Simulation summary

* Zn$_4$Si$_2$O$_7$(OH)$_2$·H$_2$O (Imm2, #44): DFT-r2SCAN (remark: signs depend on the cell's orientation) second-order nonlinear coefficient d$_{31}$ 0.06 pm/V
* La$_3$MgAlS$_7$ (P6$_3$, #173): DFT-r2SCAN (remark: signs depend on the cell's orientation) second-order nonlinear coefficient d$_{33}$ -1.36 pm/V, second-order nonlinear coefficient d$_{31}$ -0.24 pm/V
* YAl$_7$N$_8$ (Cm, #8): DFT-r2SCAN (remark: signs depend on the cell's orientation) second-order nonlinear coefficient d$_{11}$ 0.08 pm/V
* BaSi7N10 (Pc): DFT-r2SCAN (remark: signs depend on the cell's orientation) second-order nonlinear coefficient d$_{33}$ 0.13 pm/V, second-order nonlinear coefficient d$_{11}$ 0.00 pm/V
* GaAl$_7$N$_8$ (Cm, #8): DFT-r2SCAN (remark: signs depend on the cell's orientation) second-order nonlinear coefficient d$_{11}$ 2.49 pm/V, second-order nonlinear coefficient d$_{32}$ 0.34 pm/V, second-order nonlinear coefficient d$_{13}$ 0.32 pm/V, second-order nonlinear coefficient d$_{33}$ -0.31 pm/V, second-order nonlinear coefficient d$_{12}$ 0.30 pm/V, second-order nonlinear coefficient d$_{31}$ 0.01 pm/V
* GaAl$_2$N$_3$ (Cm, #8): DFT-r2SCAN (remark: signs depend on the cell's orientation) second-order nonlinear coefficient d$_{33}$ 0.20 pm/V, second-order nonlinear coefficient d$_{31}$ -0.09 pm/V, second-order nonlinear coefficient d$_{12}$ -0.06 pm/V
* Ca$_{12}$Al$_{14}$O$_{33}$ (I-4, #82): DFT-r2SCAN (remark: signs depend on the cell's orientation) second-order nonlinear coefficient d$_{14}$ -0.02 pm/V
* HfZrGe2O8 (I-4m2): DFT-r2SCAN (remark: signs depend on the cell's orientation) second-order nonlinear coefficient d$_{31}$ -0.02 pm/V
* 2H-SiC (P63mc): DFT-r2SCAN (remark: signs depend on the cell's orientation) second-order nonlinear coefficient d$_{31}$ -5.37 pm/V, second-order nonlinear coefficient d$_{33}$ 3.75 pm/V
* NaGaO2 (Pna21): DFT-r2SCAN (remark: signs depend on the cell's orientation) second-order nonlinear coefficient d$_{31}$ -0.20 pm/V, second-order nonlinear coefficient d$_{33}$ -0.16 pm/V, second-order nonlinear coefficient d$_{32}$ -0.11 pm/V
* SrSi$_7$N$_{10}$ (Pc, #7): DFT-r2SCAN (remark: signs depend on the cell's orientation) second-order nonlinear coefficient d$_{11}$ -0.21 pm/V, second-order nonlinear coefficient d$_{33}$ 0.06 pm/V
* InAl$_3$N$_4$ (Cm, #8): DFT-r2SCAN (remark: signs depend on the cell's orientation) second-order nonlinear coefficient d$_{32}$ 1.70 pm/V, second-order nonlinear coefficient d$_{13}$ -1.52 pm/V, second-order nonlinear coefficient d$_{11}$ -0.86 pm/V, second-order nonlinear coefficient d$_{12}$ -0.37 pm/V, second-order nonlinear coefficient d$_{31}$ -0.19 pm/V, second-order nonlinear coefficient d$_{33}$ -0.08 pm/V
* Mg$_2$Si$_5$N$_8$ (Cc, #9): DFT-r2SCAN (remark: signs depend on the cell's orientation) second-order nonlinear coefficient d$_{32}$ 0.35 pm/V
* Na$_2$SiO$_3$ (Cmc2$_1$, #36): DFT-r2SCAN (remark: signs depend on the cell's orientation) second-order nonlinear coefficient d$_{33}$ -0.16 pm/V, second-order nonlinear coefficient d$_{31}$ 0.07 pm/V, second-order nonlinear coefficient d$_{32}$ 0.04 pm/V
* Na$_2$NiO$_2$ (Cmc2$_1$, #36): DFT-r2SCAN (remark: signs depend on the cell's orientation) second-order nonlinear coefficient d$_{31}$ 2.64 pm/V, second-order nonlinear coefficient d$_{33}$ 1.70 pm/V, second-order nonlinear coefficient d$_{32}$ -0.08 pm/V
* Be$_4$TeO$_7$ (F-43m, #216): DFT-r2SCAN (remark: signs depend on the cell's orientation) second-order nonlinear coefficient d$_{14}$ -0.12 pm/V
* CuAlSeS (Cc): DFT-r2SCAN (remark: signs depend on the cell's orientation) second-order nonlinear coefficient d$_{13}$ -3.96 pm/V, second-order nonlinear coefficient d$_{12}$ -3.19 pm/V, second-order nonlinear coefficient d$_{32}$ -2.43 pm/V, second-order nonlinear coefficient d$_{31}$ 2.33 pm/V, second-order nonlinear coefficient d$_{11}$ -1.09 pm/V, second-order nonlinear coefficient d$_{33}$ -0.31 pm/V
* LiNbO3-type ZnGeO3 (R3c): DFT-r2SCAN (remark: signs depend on the cell's orientation) second-order nonlinear coefficient d$_{33}$ -0.22 pm/V